First-principles data

| Compound | Space group | Functional | Result |
|---|---|---|---|
| CdCa2O2I2 | C2/m | r2SCANh | calculated smallest direct gap 4.185 eV; median energy of the optical transitions 7.577 eV |
| Na2CaHfTe4 | P2/m | HSE06 | calculated smallest direct gap 0.903 eV |
| sodium carbide (NaC) | Immm | GW (G0W0 from HSE06) | calculated smallest direct gap 6.389 eV |
| AlIn4AgSe8 | P-42m | r2SCAN | calculated smallest direct gap 0.950 eV |